- silicon-rich a-SiN:H ([H] = 13 at.%, cell composition Si<sub>52</sub>N<sub>56</sub>H<sub>16</sub>), reaction Si-Si + HCl → Si-Cl + H-Si of one molecule with one Si-Si bond, at one 2.43 Å bond picked for a low transition state, with the attacked Si bonded to 1 H, 2 N and 1 Si, and the leaving Si to 3 N and 1 Si at angles of 91°, 98° and 145° to the bond, in the product: r2SCAN+rVV10 (remark: the glass is a bond-switching model) r(Si_attacked···Si_leaving) 3.41 Å, d(Si–Cl) between the attacked atom and the Cl from the molecule 2.07 Å, separation between the incoming molecule's Cl and the transferred H 2.28 Å, Si···H distance (leaving atom to transferred atom) 1.45 Å